[HSE03] (100)-oriented I5 In4 Tl1 surface (Immm), 4.8 Å thick: calculated E_gap = 3.16 eV
[HSE03] Mo4 Re1 S8 Se2 (Cm), ultrathin sheet, 1L nanosheet: calculated E_gap = 0.00 eV